1. TiGa(001) surface (space group I41/amd, no. 141), 4.8 Å thin film: DFT (PBEsol) density of states within about 0.2 eV of the Fermi level 1.375 states/eV per atom